Computed values

When BaOs2P2 (No. 139) (r2SCAN-relaxed structure) is calculated with PBEsol, the ballistic conductance per area (across the (001) plane) is 0.212 ×10¹⁵ S/m², the ballistic conductance per area (across the (100) plane) is 0.373 ×10¹⁵ S/m², the ballistic conductance per area (across the (110) plane) is 0.358 ×10¹⁵ S/m², the ballistic conductance per area (across the (101) plane) is 0.362 ×10¹⁵ S/m² and the ballistic conductance per area (across the (111) plane) is 0.353 ×10¹⁵ S/m².
We ran TASK on LiPt (No. 187) (remark: not checked against measurements) and found that its ballistic conductance per area (across the (0001) plane) is 0.219 ×10¹⁵ S/m², its ballistic conductance per area (across the (10-10) plane) is 0.915 ×10¹⁵ S/m², its ballistic conductance per area (across the (11-20) plane) is 0.961 ×10¹⁵ S/m², its ballistic conductance per area (across the (10-11) plane) is 0.813 ×10¹⁵ S/m² and its ballistic conductance per area (mean over all planes) is 0.774 ×10¹⁵ S/m².
When face-centered cubic barium metal (r2SCAN-relaxed structure) is calculated with PBEsol (remark: the lattice has imaginary phonons at 295 K in one or more functionals), the ballistic conductance per area (across the (001) plane) is 0.251 ×10¹⁵ S/m², the ballistic conductance per area (across the (110) plane) is 0.257 ×10¹⁵ S/m² and the ballistic conductance per area (across the (111) plane) is 0.252 ×10¹⁵ S/m².
We ran LAK on Ca3Ga5 (No. 63) (structure optimized with r2SCAN, axes chosen so that c > b > a) and found that its ballistic conductance per area (across the (111) plane) is 0.308 ×10¹⁵ S/m².
We ran LAK on YPdSi (No. 59) (r2SCAN-relaxed structure, a < c < b) and found that its ballistic conductance per area (across the (111) plane) is 0.336 ×10¹⁵ S/m².
When LaAu (No. 63) (r2SCAN-relaxed structure, a < c < b) is calculated with PBEsol, the ballistic conductance per area (across the (001) plane) is 0.438 ×10¹⁵ S/m², the ballistic conductance per area (across the (100) plane) is 0.455 ×10¹⁵ S/m², the ballistic conductance per area (across the (010) plane) is 0.455 ×10¹⁵ S/m², the ballistic conductance per area (across the (110) plane) is 0.469 ×10¹⁵ S/m², the ballistic conductance per area (across the (101) plane) is 0.483 ×10¹⁵ S/m² and the ballistic conductance per area (across the (011) plane) is 0.439 ×10¹⁵ S/m².
We ran r2SCAN+SOC on Ca2MgPd2 (No. 71) (structure optimized with r2SCAN, axes chosen so that c > b > a) and found that its ballistic conductance per area (across the (001) plane) is 0.425 ×10¹⁵ S/m², its ballistic conductance per area (across the (100) plane) is 0.528 ×10¹⁵ S/m², its ballistic conductance per area (across the (010) plane) is 0.525 ×10¹⁵ S/m², its ballistic conductance per area (across the (110) plane) is 0.548 ×10¹⁵ S/m², its ballistic conductance per area (across the (101) plane) is 0.542 ×10¹⁵ S/m² and its ballistic conductance per area (across the (011) plane) is 0.516 ×10¹⁵ S/m².
When delta′-Al3Li is calculated with TASK (remark: not checked against measurements), the ballistic conductance per area (across the (001) plane) is 0.860 ×10¹⁵ S/m², the ballistic conductance per area (across the (110) plane) is 0.865 ×10¹⁵ S/m², the ballistic conductance per area (across the (111) plane) is 0.843 ×10¹⁵ S/m² and the ballistic conductance per area (mean over all planes) is 0.861 ×10¹⁵ S/m².
When NaCl-type yttrium monobismuthide (r2SCAN-relaxed structure) is calculated with r2SCAN (remark: without dispersion, so weakly bound layers or chains may lie too far apart), the ballistic conductance per area (across the (001) plane) is 0.0912 ×10¹⁵ S/m², the ballistic conductance per area (across the (110) plane) is 0.0930 ×10¹⁵ S/m² and the ballistic conductance per area (across the (111) plane) is 0.0947 ×10¹⁵ S/m².
When CrB-type strontium monogermanide (No. 63) (at the r2SCAN equilibrium geometry, lattice constants ordered c < a < b) is calculated with HSE06, the ballistic conductance per area (across the (111) plane) is 0.202 ×10¹⁵ S/m².
When Ni2SnP (No. 62) (relaxed using the r2SCAN functional, b the shortest axis and a the longest) is calculated with PBEsol, the ballistic conductance per area (across the (001) plane) is 0.344 ×10¹⁵ S/m², the ballistic conductance per area (across the (100) plane) is 0.397 ×10¹⁵ S/m², the ballistic conductance per area (across the (010) plane) is 0.627 ×10¹⁵ S/m², the ballistic conductance per area (across the (110) plane) is 0.634 ×10¹⁵ S/m², the ballistic conductance per area (across the (101) plane) is 0.358 ×10¹⁵ S/m² and the ballistic conductance per area (across the (011) plane) is 0.577 ×10¹⁵ S/m².
When MgIn3 (Pm-3m) is calculated with r2SCAN+SOC (remark: not checked against measurements), the ballistic conductance per area (across the (001) plane) is 0.758 ×10¹⁵ S/m², the ballistic conductance per area (across the (110) plane) is 0.773 ×10¹⁵ S/m², the ballistic conductance per area (across the (111) plane) is 0.755 ×10¹⁵ S/m² and the ballistic conductance per area (mean over all planes) is 0.765 ×10¹⁵ S/m².